Computed values

Task: estimate the r²SCAN result for HfZrO4 (Pc) (remark: without LO-TO splitting).
Answer: top optical phonon 732 cm-1

Task: estimate the r²SCAN result for LaWRe (Imma).
Answer: volume 20.5 Å³/atom